DFT results

When an In atom (bonded to 5 O and 1 H; to 6 O without the defect; 1.97 Å from the defect) at an O vacancy holding two H (charge +2; as one H on metal and a hydroxyl; the missing O was bonded to 4 In; nearest metals In at 2.1 Å, In at 2.2 Å, In at 2.5 Å, In at 2.6 Å and Ga at 3.6 Å) in indium gallium oxide (amorphous, 2 In per 1 Ga) is calculated with LAK on r2SCAN geometries (remark: such values missed their lab check, which had only other elements; a learned potential made the glass), the ¹¹⁵In nuclear quadrupole coupling constant (C_Q) is 83 MHz.